Simulation summary

We ran optB88-vdW//rev-vdW-DF2 on SiH₂I₂* → SiH₂I* + I* on the Si-terminated tetragonal WSi₂(112) surface with 9.6 CO/nm² preadsorbed (periodic surface cell of 1.24 square nanometres) (remark: the same calculation in rev-vdW-DF2 missed its lab check on clean surfaces' barriers; the layer has a lower arrangement that the search missed; the barrier may be too high, as the path starts above the reactants' lowest state; the surface itself rearranges; counts from the reactant's rearranged layer; the top may be too high, as its layer is in a higher form than the reactant's; the search may have missed a lower arrangement of the layer; may include a further rebuilding of the surface; the layer is metastable; only an estimate, as no saddle converged; it binds differently on the clean surface) and found that its energy of the transition state less that on the clean surface, both relative to the gas is 1.55 eV.
When the reaction Mo(CH2CHCH2)Cp(CO)2* → MoCp(CO)2* + CH2CHCH2* on Mo(110) precovered with 4.6 NH per nm² (periodic surface cell of 1.75 square nanometres) is calculated with rev-vdW-DF2 (remark: this method missed its lab check on clean surfaces' barriers; the barrier may be too high, as the path starts above the reactants' lowest state; the saddle has no imaginary mode on a rigid slab; the clean surface's value is doubtful), the energy of the transition state less that on the clean surface, both relative to the gas is 0.74 eV.
When the reaction Rh(hfac)(CO)2* → Rh(hfac)(CO)* + CO* on Rh(211) precovered with 5.6 NH per nm² (1.78 nm² cell, hfac: hexafluoroacetylacetonate) is calculated with r2SCAN+rVV10//rev-vdW-DF2 (remark: the same calculation in rev-vdW-DF2 missed its lab check on clean surfaces' barriers; the slab's lower magnetic state isn't used; it binds differently on the clean surface), the energy of the transition state less that on the clean surface, both relative to the gas is 1.57 eV.
We ran RPBE//rev-vdW-DF2 on the decomposition of Co(CH₂CHCH₂)(CO)₃* to Co(CH₂CHCH)(CO)₃* + H* over silicon-terminated CoSi₂(111) with preadsorbed iodine (6.1 atoms/nm²) (periodic surface cell of 1.49 square nanometres) (remark: the barrier may be far too high, as the path may not begin at the reactant's lowest pose; the layer rearranges into a higher form than its reference, and a lower one may exist; the search may have missed a lower arrangement of the layer; it binds differently on the clean surface) and found that its energy of the transition state less that on the clean surface, both relative to the gas is 1.92 eV.
We ran r2SCAN+rVV10//rev-vdW-DF2 on the reaction Ru(acac)2(CO)2* → Ru(CH3C(O)CHC(CH2)O)(acac)(CO)2* + H* on Ru(10-15) precovered with 1.2 acac per nm² (1.69 nm² cell, acac: acetylacetonate) (remark: the same calculation in rev-vdW-DF2 missed its lab check on clean surfaces' barriers; it binds differently on the clean surface) and found that its energy of the transition state less that on the clean surface, both relative to the gas is 0.24 eV.
We ran r2SCAN+rVV10//rev-vdW-DF2 on fluorine transfer to the surface (MoF₆* → MoF₅* + F*) on tetragonal MoSi₂(112) with Si termination and an initial F adatom density of 7.3 nm⁻² (periodic surface cell of 1.24 square nanometres) (remark: the same calculation in rev-vdW-DF2 missed its lab check on clean surfaces' barriers; the surface itself rearranges; the layer rearranges into a higher form than its reference, and a lower one may exist; may include a further rebuilding of the surface; the saddle is mainly another motion than the bond's breaking; the clean surface's value is doubtful) and found that its energy of the transition state less that on the clean surface, both relative to the gas is 1.53 eV.
We ran RPBE//rev-vdW-DF2 on the reaction RhF6* → RhF5* + F* on Si-terminated MnP-type RhSi(011) (axes b < a < c) precovered with 10.1 F per nm² (periodic surface cell of 1.58 square nanometres) (remark: the layer has a lower arrangement that the search missed; the saddle has no imaginary mode on a rigid slab; a structure isn't fully relaxed; the surface itself rearranges; the layer rearranges into a higher form than its reference, and a lower one may exist; may include a further rebuilding of the surface) and found that its energy of the transition state less that on the clean surface, both relative to the gas is 1.67 eV.
We ran r2SCAN+rVV10//rev-vdW-DF2 on the reaction N(CH3)2* → CH3NCH2* + H* on Si-terminated Mo3Si(110) precovered with 11.8 Si per nm² (1.35 nm² cell) (remark: the same calculation in rev-vdW-DF2 missed its lab check on clean surfaces' barriers; the barrier may be too low, as DFT didn't follow the whole path) and found that its energy of the transition state less that on the clean surface, both relative to the gas is 0.32 eV.
We ran optB88-vdW//rev-vdW-DF2 on H abstraction from CH₃OH* forming CH₃O* and H* on Ir(111) functionalized with 3.1 acac per nm² (1.61 nm² cell, acac: acetylacetonate) (remark: the same calculation in rev-vdW-DF2 missed its lab check on clean surfaces' barriers; the layer has a lower arrangement that the search missed; the layer rearranges into a higher form than its reference, and a lower one may exist; the search may have missed a lower arrangement of the layer; it binds differently on the clean surface; the clean surface's cell may differ in width) and found that its energy of the transition state less that on the clean surface, both relative to the gas is 0.46 eV.
We ran r2SCAN+rVV10//rev-vdW-DF2 on the decomposition of adsorbed TaBr₅ to adsorbed TaBr₄ and adsorbed Br on silicon-terminated TaSi₂(10-12) with 11.8 preadsorbed silicon atoms per square nanometer (periodic surface cell of 1.53 square nanometres) (remark: the same calculation in rev-vdW-DF2 missed its lab check on clean surfaces' barriers; the clean surface was searched harder than the layer) and found that its energy of the transition state less that on the clean surface, both relative to the gas is 0.44 eV.
We ran RPBE//rev-vdW-DF2 on the reaction Ti(N(CH3)2)3(Cp)* → Ti(CH3NCH2)(N(CH3)2)2(Cp)* + H* on Si-terminated C54-TiSi2(111) precovered with 2.8 (Cp) per nm² (periodic surface cell of 1.82 square nanometres) (remark: it binds differently on the clean surface) and found that its energy of the transition state less that on the clean surface, both relative to the gas is 0.43 eV.
We ran optB88-vdW//rev-vdW-DF2 on the reaction Si2Cl6* → 2 SiCl3* on Si-terminated IrSi(011) (axes b < a < c) precovered with 5.1 F per nm² (periodic surface cell of 1.57 square nanometres) (remark: the same calculation in rev-vdW-DF2 missed its lab check on clean surfaces' barriers; only an estimate, as no saddle converged; the clean surface's value is doubtful) and found that its energy of the transition state less that on the clean surface, both relative to the gas is 1.57 eV.
When dissociation of adsorbed AlCl₃ into AlCl₂* and Cl* on the Al/Ir-terminated (110) surface of IrAl at a Cl precoverage of 7.8 nm⁻² (periodic surface cell of 1.02 square nanometres) is calculated with r2SCAN+rVV10//rev-vdW-DF2 (remark: the same calculation in rev-vdW-DF2 missed its lab check on clean surfaces' barriers; the layer rearranges into a higher form than its reference, and a lower one may exist; only an estimate, as no saddle converged; the clean surface's value is doubtful), the energy of the transition state less that on the clean surface, both relative to the gas is 3.08 eV.
We ran optB88-vdW//rev-vdW-DF2 on the reaction Ni(CH2CHCH2)(Cp)* → Ni(Cp)* + CH2CHCH2* on Ni/Si-terminated NiSi(111) precovered with 2.6 N(CH3)2 per nm² (periodic surface cell of 1.16 square nanometres) (remark: the same calculation in rev-vdW-DF2 missed its lab check on clean surfaces' barriers; the barrier may be too high, as the path starts above the reactants' lowest state; the layer rearranges into a higher form than its reference, and a lower one may exist; it binds differently on the clean surface) and found that its energy of the transition state less that on the clean surface, both relative to the gas is 0.96 eV.
We ran optB88-vdW//rev-vdW-DF2 on the reaction AlH(CH3)2* → Al(CH3)2* + H* on Al-terminated γ-TiAl(110) precovered with 8.8 Cl per nm² (1.37 nm² cell) (remark: the same calculation in rev-vdW-DF2 missed its lab check on clean surfaces' barriers; the layer has a lower arrangement that the search missed; the surface itself rearranges; counts from the reactant's rearranged layer; the top may be too high, as its layer is in a higher form than the reactant's; the search may have missed a lower arrangement of the layer; may include a further rebuilding of the surface; the layer is metastable; it binds differently on the clean surface) and found that its energy of the transition state less that on the clean surface, both relative to the gas is 0.50 eV.
When the reaction Ta(CH3)3Cl2* → Ta(CH2)(CH3)2Cl2* + H* on Al-terminated Al3Ta(110) precovered with 17.2 Al per nm² (1.4 nm² cell) is calculated with rev-vdW-DF2 (remark: this method missed its lab check on clean surfaces' barriers; the barrier may be too high, as the path starts above the reactants' lowest state; a lower path, on which other bonds change too, may exist; it binds differently on the clean surface), the energy of the transition state less that on the clean surface, both relative to the gas is 0.86 eV.
We ran RPBE//rev-vdW-DF2 on the elementary step Co(CO)₃(NO)* → Co(CO)₃* + NO* on CoAl(110) (Al/Co termination) precovered with 3.3 C₂H₅ per nm² (periodic surface cell of 0.91 square nanometres) (remark: the barrier may be too high, as the path starts above the reactants' lowest state; the program warned about an electronic state; the clean surface's value is doubtful) and found that its energy of the transition state less that on the clean surface, both relative to the gas is 0.65 eV.
When the reaction Ru(C6H6)(chd)* → Ru(chd)* + C6H6* on Al-terminated RuAl(100) precovered with 14.9 Al per nm² (1.61 nm² cell, chd: 1,3-cyclohexadiene) is calculated with RPBE//rev-vdW-DF2 (remark: the barrier may be too high, as the path starts above the reactants' lowest state; the layer is metastable; DFT didn't follow the whole path; the clean surface's value is doubtful), the energy of the transition state less that on the clean surface, both relative to the gas is 0.06 eV.
We ran r2SCAN+rVV10//rev-vdW-DF2 on the reaction CO* → C* + O* on Si-terminated NiSi₂(111) precovered with 15.6 Si per nm² (periodic surface cell of 1.15 square nanometres) (remark: the same calculation in rev-vdW-DF2 missed its lab check on clean surfaces' barriers; the barrier may be too high, as the path starts above the reactants' lowest state; the surface itself rearranges; it binds differently on the clean surface) and found that its energy of the transition state less that on the clean surface, both relative to the gas is -0.66 eV.